DFT results

Q: What does PBE+D3 give for fluorite SiO2?
A: The energy relative to the C2/c structure is 995.2 meV/atom.